DFT results

1. SiH3OC(CH3)(CHC(CH3)(O)) adsorbed on Ni/Si-terminated NiSi(010) (axes b < a < c): r2SCAN+rVV10//rev-vdW-DF2 (remark: the same calculation in rev-vdW-DF2 missed its lab check on binding energies; a lower, chelated state may have been missed) harmonic ΔG_ads at 200 °C, 10 Pa -2.11 eV, harmonic ΔG_ads at 300 °C, 10 Pa -1.76 eV, harmonic ΔG_ads at 400 °C, 10 Pa -1.40 eV
2. interstitial O impurity in the subsurface of Rh(211) (stepped), 7 O* per cell, areal density 9.9 nm⁻², weakest-binding one moved to its minimum-energy site in the first 2.15 Å under the surface, other O* staying adsorbed: rev-vdW-DF2 (remark: this method missed its lab check on pure metals; metastable, as a structure with another adatom moved lies lower) energy referenced to oxygen adsorbed on the surface 1.34 eV
3. wurtzite GaN, Pb incorporated on the Ga sublattice, charge -1, atom: Pb with 4 N at 2.33 to 2.41 Å, part of the defect: r2SCAN meta-GGA net Bader charge on Pb in the ground state 1.05 e
4. aminated monoclinic HfO2(001), with 3.8 bridging NH2 and 3.8 bridging OH per nm², band of the rock of CH3 bonded to Si (mixed with the antisymmetric Si-C stretch of CH3 bonded to Si; the 2nd highest in wavenumber of 3 such; 2 modes per cell) at the reacting site after the step N-H* + SiMe3(NMe2) → N-SiMe3* + HNMe2, 1.1 nm² cell: GGA-PBEsol (remark: such values missed their lab check in r2SCAN+rVV10; the product may have lower forms) mean harmonic wavenumber weighted by IR intensity 724 cm^-1